{"compound": "amorphous InGaZnO4", "system": "O atom (bonded to 3 In and 1 Ga; 3.31 Å from the defect) at interstitial H (charge -1; as a hydroxyl; nearest metals Zn at 2.1 Å, Ga at 2.4 Å, In at 2.5 Å, Zn at 2.6 Å and Zn at 2.7 Å)", "method": "HSE06 on r²SCAN geometries", "remark": "such values missed their lab check; a learned potential made the glass; metals trap two of the electrons, and in HSE06 such forms are almost never as stable as charge +1; includes a lasting rearrangement of the glass", "¹⁷O quadrupolar coupling constant C_Q [MHz]": 1.46}